Computed values

orthorhombic CeCr2IO8 (No. 65) was studied in r2SCAN meta-GGA, where its calculated Eg equals 0.00 eV.

monoclinic Y2InGe (No. 11) was studied in r2SCAN meta-GGA, where its minimum In–Ge interatomic distance equals 2.80 Å and its minimum Y–Ge interatomic distance equals 3.01 Å.

NiP4 (P21/c) was studied in r2SCAN meta-GGA (remark: metallic, and in good metals electrons carry most of the heat), where its Pugh's ratio B/G equals 1.64, its speed of longitudinal sound waves equals 6.69 km/s, its transverse wave speed cT equals 3.88 km/s, its average speed of sound equals 4.31 km/s, its θ_Debye equals 519 K and its lower limit of lattice thermal conductivity equals 1.3 W/m·K.

Within r²SCAN+U, orthorhombic La3FeO6 (No. 36) is found to have an energy separation between the spin-up and spin-down valence band maxima of 0.44 eV and a conduction band edge splitting ΔEc between spin channels of 1.06 eV.